{"formula": "Nb3SBr7", "sg": "P3m1", "case": "2D sheet, 2-layer", "xc": "HSE12s", "remark": "doubtful", "electron affinity (EA) [eV]": 5.89}
{"formula": "ZnO2", "sg": "Pa-3", "case": "Ga substituting for Zn, 1 in 16", "xc": "r2SCAN", "remark": "doubtful: a missing or small moment may come from starting with too little spin, or none", "energy of substitution [eV]": 1.22}
{"formula": "FrZnAs", "sg": "P-6m2", "xc": "HSE06", "volume [Å3/atom]": 32.2}
{"formula": "CaMgP2Se6", "sg": "R3", "case": "2D sheet, 3-layer", "xc": "r²SCAN+rVV10", "ionization potential (IP) [eV]": 6.50}
{"formula": "HfNb2C3 (10-10) surface", "sg": "P-3m1", "case": "5.5 Å thick", "xc": "r²SCAN+SOC", "workfunction [eV]": 4.30}
{"formula": "ScTiSi", "sg": "P4/nmm", "case": "Ta substituting for Ti, 1 in 8", "xc": "OFR2", "average DOS within approximately ±0.4 eV of the Fermi level [states/eV per atom]": 0.812}
{"formula": "Y4SbAsSe2", "sg": "P2/m", "xc": "PBEsol", "average DOS within approximately ±0.4 eV of the Fermi level [states/eV per atom]": 0.339}
{"formula": "Fe2Pd8Au", "case": "film, in (001) orientation,, ≈12-Å-thick layer with the outermost Pd substituted by Pt, indices in the ordered crystal's lattice basis", "xc": "WC", "magnetic moment per atom [Bohr magnetons per atom]": 0.81}
{"formula": "Y2TaNbO8", "sg": "C2", "xc": "HSE06", "average distance between Y and its 8 nearest neighbours [Å]": 2.358}
{"formula": "CdHgTeS", "sg": "Cc", "xc": "B3PW91", "calculated band gap [eV]": 1.13}
{"formula": "Li12Ta3BiO16", "sg": "R3m", "xc": "HSE06", "directionally averaged hole effective mass (harmonic mean) [m_e]": 2.497, "enthalpy of mixing ΔH_mix from the I-43m end members Li3BiO4 and Li3TaO4 [meV atom⁻¹]": 0.705}
{"formula": "K2UF6", "sg": "P-62m", "case": "Ca substituting for K, 25% Ca", "xc": "AM05+U", "remark": "doubtful", "calculated largest Eg near the Fermi energy [eV]": 2.819}
{"formula": "CoNiCu2", "sg": "P3m1", "xc": "PBEsol", "average DOS within approximately ±0.4 eV of the Fermi level [states/eV per atom]": 0.769, "spin polarization near EF [%]": -33.33, "largest local magnetic moment (spin contribution) [μB]": 1.675}
{"formula": "BaIr2As2 (100) surface", "sg": "I4/mmm", "case": "6.1 Å thick", "xc": "HSE06", "remark": "doubtful: it includes the strain energy of another functional's geometry", "specific surface energy [J/m²]": 1.06}
{"formula": "Mg4Sc4Sn4PN11", "sg": "P1", "case": "close pair", "xc": "DD-r²SCANH", "remark": "doubtful: the cells may differ in a second way, such as a distortion that only some of them made, so their differences needn't come from the stated change", "calculated largest Eg near the Fermi energy [eV]": 2.906, "calculated energy gap between occupied and unoccupied states [eV]": 2.906}
{"formula": "Cs2ThIBr5", "sg": "I4mm", "xc": "HSE06", "directionally averaged hole effective mass (harmonic mean) [m_e]": 1.251, "enthalpy of mixing ΔH_mix from the Fm-3m end members Cs2ThI6 and Cs2ThBr6 [meV atom⁻¹]": 1.974}
{"formula": "Sc2N (001) surface", "sg": "I4_1/amd", "case": "7.1 Å thick", "xc": "SCAN+rVV10", "remark": "doubtful: it includes the strain energy of another functional's geometry", "specific surface energy [J/m²]": 1.48}
{"formula": "Sb2Se2Te", "sg": "R-3m", "case": "phosphorus on the antimony site, 1 of 14 replaced", "xc": "BEEF-vdW", "energy of substitution [eV]": 0.60}
{"formula": "TiAu4 (101) surface", "sg": "I4/m", "case": "16.9 Å thick", "xc": "PBEsol", "calculated band gap [eV]": 0.00}
{"formula": "AgAl (100) surface", "sg": "P4/nmm", "case": "5.7 Å thick", "xc": "HSE06", "calculated band gap [eV]": 0.00}
{"formula": "Co4Ni", "sg": "I4/m", "xc": "HSE12s", "remark": "doubtful: the cell isn't fully relaxed", "magnetic moment per atom [Bohr magnetons per atom]": 1.83}
{"formula": "Ba4PdCuZn2", "sg": "P-6m2", "case": "gallium on the zinc site (next to 3 Pd), 1 of 8 replaced", "xc": "PBEsol", "energy of substitution [eV]": -0.43}
{"formula": "Cd4S2TeSe", "sg": "I-4", "xc": "PET-OMat-S+D3(BJ) (machine-learned potential)", "volume [Å3/atom]": 28.2}
{"formula": "Li2Cd2In2Te5Se", "sg": "P1", "xc": "MACE-MPA-0 (machine-learned potential)", "bulk modulus K [GPa]": 28}